Computed values

When MoZrSe4 (P-6m2, #187) is calculated with rev-vdW-DF2, the density is 6.137 g/cm³, the mean distance to the nearest neighbour is 2.625 Å, the lattice constant a is 3.489 Å, the lattice constant c is 12.91 Å and the mean distance from the Se site to its 3 nearest neighbours is 2.625 Å.